{"formula": "Ag₂ZnSiTe₄", "sg": "Pc", "xc": "r2SCAN", "formation energy [eV per atom]": -0.23}
{"formula": "MgAl₃Si₄", "sg": "Im3̄m", "xc": "r2SCAN", "net magnetic moment [μB per atom]": 0.00}
{"formula": "Ca₅Sb₂Te₂", "sg": "Cmce", "xc": "r2SCAN+rVV10", "bulk modulus [GPa]": 40}
{"formula": "Mg₂InSbTe₂", "sg": "P3m1", "xc": "G0W0 with spin-orbit coupling", "calculated band gap [eV]": 1.38}